DFT results

Crystal & Space group & Case & Theory & Remark & Result \\
\hline
BTaO4 & I41/amd & Cd atom occupying a B lattice site (Cd(B)), 1/6 substitution & DFT-PBE & doubtful: a missing or small moment may come from starting with too little spin, or none & total spin magnetic moment of the cell 0.000 Bohr magnetons; maximum local spin moment 0.000 Bohr magnetons \\
CoIrPt4Ni2Si8 & Cm & - & PW91 & doubtful: it includes the strain energy of another functional's geometry & enthalpy of formation -0.59 eV/atom \\
bcc Cr & - & (111) surface, film thickness 9.9 Å & DFT-PBE & doubtful & nearest-neighbor distance averaged over all atoms 2.324 Å; slab thickness between the outermost nuclei 8.558 Å; shortest interatomic distance d_min 2.208 Å \\
Si2CGe & R3m & (11-20) surface, film thickness 3.4 Å & DFT-r2SCAN & doubtful: it includes the strain energy of another functional's geometry & surface energy per unit area 0.44 J m-2 \\